{"compound": "LiGe", "space_group": "P4/mmm", "method": "DFT (r2SCAN)", "bandwidth of hyperbolic dispersion [eV]": 1.34, "C*": 16, "color coordinate L*": 93, "redness (a*)": -3, "b*": 16, "plasma energy (minimum over polarisation directions) [eV]": 7.03}
{"compound": "TiNb2C3", "space_group": "P-3m1", "method": "DFT (r2SCAN)", "shear modulus of elasticity [GPa]": 210, "Young modulus [GPa]": 510}